Computed values

According to DFT-r2SCAN, the (010) surface plane of In4NiLa [Cmcm] (spin-paired calculation) has an E_vac − EF of 4.04 eV.

According to DFT-r2SCAN, the (110) surface plane of Sn5AuAs4 [I4/mmm] has an E_vac − EF of 4.55 eV.